1. CaCu5-type SrCu₅ (P6/mmm, hexagonal), r2SCAN-relaxed structure: r2SCAN with spin–orbit coupling + Boltzmann transport with a constant mean free path (remark: the same calculation in r2SCAN missed its lab check) apparent carrier density from the size of the mean Hall coefficient at 295 K 5.16 ×10²² cm⁻³, Hall mobility at 295 K per nm of mean free path 1.12 cm²/(V s)
2. cubic ReAl₁₂ (Im3̄, cubic), r2SCAN-relaxed structure: HSE06 + Boltzmann transport with a constant mean free path (remark: the same calculation in r2SCAN missed its lab check) apparent carrier density from the size of the mean Hall coefficient at 295 K 0.644 ×10²² cm⁻³, Hall mobility at 295 K per nm of mean free path 3.94 cm²/(V s)
3. AuCu3-type ScGa₃, r2SCAN-relaxed structure: PBEsol + Boltzmann transport with a constant mean free path (remark: the same calculation in r2SCAN missed its lab check) apparent carrier density from the size of the mean Hall coefficient at 295 K 4.89 ×10²² cm⁻³, Hall mobility at 295 K per nm of mean free path 1.41 cm²/(V s)
4. Ca5Ir (Pnma), r2SCAN structure, axes c < a < b: r2SCAN + Boltzmann transport with a constant mean free path (remark: this method missed its lab check) apparent carrier density from the size of the mean Hall coefficient at 295 K 0.920 ×10²² cm⁻³, Hall mobility at 295 K per nm of mean free path 2.26 cm²/(V s)